We ran r²SCAN+D4 on NbTe4Br [C2/c] and found that its mean electron effective mass is 0.70 m_e.

We ran r2SCAN on SrPt2Ga2 [P4/nmm] (wavelength: 633, thickness: 10) and found that its least plasma energy over polarisations is 3.16 eV, its ratio of the second-greatest to the greatest of the three principal plasma energies is 1, its reflectance at 633 nm is 64 %, its plasmonic quality −ε1/ε2 at 633 nm is 0.67, its lightness L* is 83 and its redness a* is -1.

We ran r2SCAN on defect chalcopyrite Hg2SnSe4 [I-4] and found that its electronic permittivity by r2SCAN is 8.95.

When KAgMg2F6 [P4/mmm] is calculated with an independent-particle absorption spectrum (r²SCAN, shifted to HSE06's gap), the birefringence at 589 nm is 0.002, the refractive index at 589 nm is 1.49 and the calculated height of the onset of absorption above the band gap is 0.84 eV.